Calculated properties

- Ni substituting for Si at the coincidence interface of Pnma NiSi(010) with two sheets of graphene, most stable site, one antisite atom per 1.13 nm², matched at 4:21 surface cells, rotated by 12.6°, graphene strained by 2.4% and 1%: r2SCAN+rVV10 (remark: an idealized interface, with no sites tried inside the graphene) minimum Ni-Si distance from the antisite atom 2.18 Å, nearest-neighbour Ni-Ni distance of the antisite atom 2.40 Å, AIM charge of the Ni antisite -0.42 e, Voronoi cell volume of the Ni antisite atom 14.9 Å³